nickel monosilicide (NiSi) (space group Pnma), tin diffusion by exchange with a vacancy, substitutional on the Si site, paired with a Si vacancy, b < a < c setting; r2SCAN meta-GGA (remark: not checked against measurements; an upper bound; activation energies built on it missed their lab check); diffusion barrier along [010] 1.51 eV; Em (3D), upper bound 1.77 eV; peak energy of the highest impurity–vacancy exchange step, measured from the most strongly bound impurity–vacancy pair 0.60 eV
aqueous GeH(GeH3)(SiH3)-SiH3 + HF2⁻ reaction (Ge–Si cleavage, SiGe cluster model), with 3 extra water molecules treated explicitly, 1 mol L⁻¹ etchant, direct pathway involving no adduct; ωB97M-V/C-PCM//B3LYP-D4 (remark: this method missed its lab check; ωB97M-V's barriers for Ge and SiGe are far above those from measured etch rates); ΔG‡ at 25 °C (maximum rise in G from the reactants or any prior minimum) 177.9 kJ mol⁻¹; decadic logarithm of the Eyring–Polanyi rate per bond in s⁻¹ at 25 °C with etchant at 1 mol dm⁻³ -18.4
SiH3F adsorbed on Si-terminated NbSi2(10-12); RPBE//rev-vdW-DF2 (remark: the same calculation in rev-vdW-DF2 missed its lab check; some starts fell apart, so it may be short-lived); energy of adsorption (negative = exothermic) -0.34 eV; formation energy (gas-phase references: HF, SiH4, H2) -1.32 eV
titanium mononitride (TiN), F_i migration, path: the lowest for long-range travel; r2SCAN meta-GGA (remark: not checked against measurements); migration barrier Em 1.14 eV; migration volume (positive if pressure raises the barrier) 2.3 Å³; lowest slope of migration energy vs. tensile biaxial strain in the (001) plane among hop orientations -384 meV/%; highest slope of migration energy vs. tensile biaxial strain in the (001) plane among hop orientations 92 meV/%; smallest signed change in migration barrier per unit tensile strain over all orientations, uniaxial stress along [100] -157 meV/%; upper limit over orientations of the slope of hopping barrier versus tensile strain, uniaxial loading along [100] 233 meV/%
aluminium antimonide (AlSb) (space group F-43m), undissociated screw dislocation, Burgers vector 1/2⟨110⟩, line along ⟨110⟩, core structure: glide set, reconstructed with a double period, dipole array with cores 21 Å apart; dielectric-dependent r2SCAN hybrid on r2SCAN geometries (remark: the same calculation in HSE06 missed its lab check); topmost filled level measured from the top of the bulk valence band, at a bulk gap of 1.92 eV 0.20 eV; lowest unoccupied level relative to the bulk VBM (bulk band gap 1.92 eV) 1.32 eV
supported Pt_4 cluster on hydroxylated α-Al2O3(0001) at a bridging-OH density of 15.3 nm⁻², before reaction with the surface; rev-vdW-DF2 (remark: the same calculation in r2SCAN+rVV10 missed its lab check; the flat form isn't level); energy of the heaped or upright form less the flat-lying form -1.21 eV
polar orthorhombic HfO2 (space group Pca2_1) with compensating V_O on 3.12% of O sites and Sr on 6.25% of cation sites, the dopants filling adjacent cation planes normal to the b axis in turn, shift-across path via Pbcm (O crosses the cation planes), homogeneous reversal, Hf30Sr2O62 cell, zero stress; r2SCAN meta-GGA (remark: the same calculation in r2SCAN+rVV10 missed its lab check; real films switch at far lower fields); intrinsic coercive field from the maximum slope of the switching path, forward 21.7 MV/cm; intrinsic switching field from the maximum slope of the energy path, backward 21.6 MV/cm
initially bare Si(100), with buckled dimers (p(2×2)), after adsorbing 3.4 HF per nm², removal of one surface atom as SiF2(g), 1.18 nm² cell; RPBE//r2SCAN+rVV10 (remark: not checked against measurements; an upper bound); removal energy at the easiest site found, with any ligands taken from the surface 4.29 eV
single Mo adatom on the Co(0001) surface alloy with 25 at.% Zr in the outermost layer; transition-state theory on RPBE (remark: not checked against measurements; a lower route may have been missed; functionals disagree on its spin; the added element's arrangement is assumed); single-path hopping rate in the most favourable direction at 25 °C 5.4e-06 s⁻¹; single-path hopping rate in the most favourable direction at 100 °C 0.022 s⁻¹; single-path hopping rate in the most favourable direction at 250 °C 270 s⁻¹; single-path hopping rate in the most favourable direction at 400 °C 52000 s⁻¹
aminated monoclinic HfO2(001), with 3.8 bridging NH2 and 3.8 bridging OH per nm², N atom (in C6H18HfN3; bonded to 2 C and Hf, and to Hf of the surface) of the adsorbed product of the step N-H* + Hf(NMe2)4 → N-Hf(NMe2)3* + HNMe2, coverage 0.95 per nm²; HSE06 ΔSCF on r2SCAN+rVV10 geometries (remark: not checked against measurements; the surface is metastable, as it has a lower form; the product may have lower forms); N 1s CLS vs. the N site with one Hf and 2 C as bonded neighbours in gas-phase TDMAHf -0.70 eV
amorphous 4:2:3 indium-gallium-zinc oxide, O atom (bonded to 2 In and 2 Zn; 3.01 Å from the defect) at an O vacancy (charge 0; the missing O was bonded to 2 In and 1 Ga; nearest metals Ga at 1.6 Å, In at 1.8 Å, In at 1.9 Å, In at 3.1 Å and Ga at 3.3 Å); r2SCAN meta-GGA (remark: not checked against measurements; a learned potential made the glass; with the core hole its sign may differ); O 1s binding energy shift in the initial-state approximation, relative to the O mean in the pristine film -0.07 eV; initial-state O 1s core-level binding energy shift relative to the same atom in the defect-free structure 0.08 eV
nitrided SiO2/4H-SiC (polar faces), O atom (bonded to 2 Si at 1.64 to 1.67 Å with an angle of 122°; 4.5 Å from the defect's centre; 0.9 Å into the amorphous SiO2 from the interface at the Si face (0001) of 4H-SiC) at an O vacancy (charge 0; 3.0 Å into the amorphous SiO2 from the interface at the Si face (0001) of 4H-SiC) in a stack; HSE06 ΔSCF (remark: atoms' shifts narrowly missed their lab check; one small model of the interface); O 1s binding energy shift relative to the average inside the defect-free amorphous SiO2 -0.67 eV
perovskite-structured LaLuO3, film orientation: (001), biaxial strain: -3%, SG: P21/m; DD-PBE0 on r2SCAN+rVV10 geometries (remark: not checked against measurements; 4f levels left out); calculated band gap 6.86 eV
bare Ag(111), ordered monolayer of the thiol C6H6S (R-SH → RS* + ½ H2, R = phenyl), 4.63 molecules per nm², 2 per cell; BEEF-vdW on rev-vdW-DF2 geometries (remark: this kind of calculation missed its lab check; without the metal adatoms that real thiolates bind; such changes were mostly too negative); work function change upon coating -0.59 eV
amorphous In2O3, O atom (of a hydroxyl; neighbours In at 2.15 Å (which has 5 O), In at 2.22 Å (5 O), In at 2.44 Å (6 O); H at 0.967 Å; 0.97 Å from the defect) at interstitial H (charge -1; as a hydroxyl; nearest metals In at 2.5 Å, In at 2.5 Å, In at 2.6 Å, In at 2.8 Å and In at 2.8 Å); HSE06 on r2SCAN geometries (remark: such values missed their lab check; a learned potential made the glass; it may ionize in a larger cell; metals trap two of the electrons, and in HSE06 such forms are almost never as stable as charge +1; includes a lasting rearrangement of the glass); NQCC C_Q for ¹⁷O -6.31 MHz; quadrupole asymmetry parameter η 0.24
near-interface V_O, amorphous HfO2 on 1L WSe2, HfO2 (amorphous), 5.0 Å in from interface 2, site with hafnium coordination 3, μe at the valence band top of WSe2 (monolayer), energy referred to O2 molecules; HISS (remark: one site in one model; not checked against measurements); formation energy, charge state +1 4.96 eV; formation energy, charge state 0 6.80 eV
pseudomorphic Rh on W(100), 2 monolayers; r2SCAN+rVV10 (remark: the slab's magnetism may be an artefact); Φ 4.59 eV; minimum first-layer–substrate W distance 2.55 angstrom; Bader atomic charge averaged over the first layer -0.51 e; top-layer spin magnetic moment per atom (Hirshfeld, absolute value) 0.53 Bohr magnetons; surface d-band center vs. EF, top layer -1.43 eV
Bi9I2 (space group P21/m), r2SCAN structure, axes b < a < c; r2SCAN meta-GGA (remark: without dispersion, so weakly bound layers or chains may lie too far apart); average Fermi velocity 5.04 ×10⁵ m/s
H interstitial close to the Si(110)/SiO2 interface, bonded to 1 Si (charge +1) or 1 Si (charge -1), 0.2 Å into Si from interface 1; HSE06 hybrid DFT (remark: one site in one model; a metastable level; its depth differs with its charge; this method missed its lab check); ε(0/-1) − E_VBM, Si 0.61 eV; E_CBM(Si) − ε(0/-1) 0.51 eV; E(0/-1) − EV, with EV of amorphous SiO2 4.15 eV; energy from the 0/-1 transition level up to the amorphous SiO2 CBM 3.33 eV
methylated silica glass (SiCOH) with three Si atoms per methyl group (simulation cell Si30C10O55H30), reaction Si-O + HCl → Si-Cl + H-O of one molecule with one Si-O bond, 3 typical bonds, averaged; PBE0-D3(BJ) on r2SCAN+rVV10 geometries (remark: the same calculation in r2SCAN+rVV10 missed its lab check on reaction energies; the glass is a bond-switching model); reaction energy ΔE referenced to the isolated molecule and the bare glass, negative if favorable 0.94 eV
germanium (Ge) (space group Fd-3m), Fe in an interstitial site at the intrinsic (111) stacking fault, charge q = 0, vs. its ground-state bulk site; HSE06 on r2SCAN geometries (VASP) (remark: not checked against measurements); site energy at 1.6 Å from the fault center with 6 Ge neighbors -0.036 eV
gas-phase dissociative electron attachment e⁻ + Hdmamp → dmamp⁻ + H, parent molecule: 1-dimethylamino-2-methyl-2-propanol, dmamp: 1-dimethylamino-2-methyl-2-propoxyl radical; PBE0-D3(BJ)//ωB97X-D3(BJ) (remark: not checked against measurements); thermodynamic threshold energy at 0 K 2.48 eV
low-cristobalite SiO2 (101) facet terminated by single silanols at 4.9/nm², O atom (in CH4GaO; bonded to H and Ga; accepting an H bond from O) of the adsorbed product of the step O-GaMe2* + H2O → O-GaMe(OH)* + CH4 (earlier: GaMe3 binds at O-H and loses Me as CH4), surface coverage 0.61 nm⁻²; HSE06 ΔSCF on r2SCAN+rVV10 geometries (remark: its lab check passed, but had no case like this; the product may have lower forms); BE(O 1s) relative to E_vac of the surface prior to adsorption (single-line experimental calibration) 537.67 eV; O 1s chemical shift referenced to the substrate's own O 1s line -0.28 eV
Ru(0001)-(2×2) with 0.25 ML of O in hcp sites, N atom (bonded to 2 C and Zr; one of 2 alike) of intact adsorbed Zr(NMe2)4, surface coverage 0.99 nm⁻²; r2SCAN ΔSCF on r2SCAN+rVV10 geometries (remark: not checked against measurements); initial-state part of the N 1s shift (relative to N bonded to 2 C and Zr in gaseous Zr(NMe2)4, after adding the adsorbate-free surface's work function) 1.64 eV